DFT results

Compound	Symmetry	Case	Method	Remark	Electron affinity (EA) [eV]	observed
ordered In0.5Ga0.5As	R3m	(11-20) facet, slab thickness = 10.6 Å	PBE	-	4.18	-
zinc blende indium antimonide	F-43m	(1 1 0) facet, slab thickness = 14.1 Å	HSEsol	-	4.06	electron affinity 4.59 eV (single crystal, (110) face, photoelectric threshold minus gap)
MoW2S6	Cm	ultrathin sheet, 3-layer	LDA	doubtful	4.46	-
calcium magnesium silicide (CaMgSi)	Pnma	(0 1 0) facet, slab thickness = 6.6 Å	PBE	-	3.19	-